Formula; Space group; System; Method; Result
CoNiSi2; Pmn21; -; PBEsol; longest Si bond length in the first coordination shell 2.605 Å
WCrSi4; Cmmm; -1.6% biaxial strain in the (001) plane; LDA; "longest Si bond length in the first coordination shell 2.563 Å; strain perpendicular to the (001) plane 0.583 %"
ordered Ge0.9375Si0.0625; Pm; at 3 GPa; PBEsol; "longest Si bond length in the first coordination shell 2.400 Å; volumetric change -3.828 %"
Ni2GeSi; P21/m; -1.2% biaxial strain in the (001) plane; PBEsol; "longest Si bond length in the first coordination shell 2.363 Å; strain perpendicular to the (001) plane 1.295 %"
ZrTi6PtSi8; Pm; +1.5% uniaxial strain along [001]; r2SCAN; "longest Si bond length in the first coordination shell 3.290 Å; ⟨ε⊥⟩ -0.429 %"
ordered Sn0.5Si0.125Ge0.375; Cm; -3% biaxial strain in the (001) plane; PBEsol; "longest Si bond length in the first coordination shell 2.563 Å; strain perpendicular to the (001) plane 2.358 %"
LaYRu6Si4; Pmmm; -1% biaxial strain in the (010) plane; PBEsol; "longest Si bond length in the first coordination shell 2.414 Å; strain perpendicular to the (010) plane 0.951 %"
ZrNiSi2; Pmn21; -1.6% biaxial strain in the (001) plane; PBE; "longest Si bond length in the first coordination shell 2.948 Å; strain perpendicular to the (001) plane 1.592 %"